crystal	space group	system	functional	Eg used (HSE06+SOC) [eV]
rhombohedral AlSiS	No. 166	temperature: 900, bands: hse06, carriers: electrons, doping: 19	r2SCAN's bands fitted to HSE06's (with spin-orbit coupling)	1.47